Calculated properties

At the r²SCAN level, As_O in Si2ON2 (space group Cmc21, #36) (remark: this charge state isn't settled) shows a Q_Bader(As), q = +1 of -0.71 e. According to r²SCAN, As_Nb in rhombohedral NbLiO3 (space group R3c, #161) has a Q_Bader(As), q = +4 of 2.85 e, a Q_Bader(As), q = 0 of 2.86 e and a Q_Bader(As), q = -2 of 1.89 e. According to r²SCAN, As_Si in β-Si3N4 (remark: this charge state isn't settled) has a Q_Bader(As), q = -5 of -0.65 e. At the r²SCAN level, As_O in monoclinic HfO2 (space group P21/c, #14) (on the 4e site with 3 Hf + 1 O neighbours at a mean 2.19 Å) shows a Q_Bader(As), q = +5 of 1.67 e, a Q_Bader(As), q = +3 of 0.60 e, a Q_Bader(As), q = +2 of 0.08 e, a Q_Bader(As), q = +1 of -0.39 e and a Q_Bader(As), q = -1 of -1.34 e.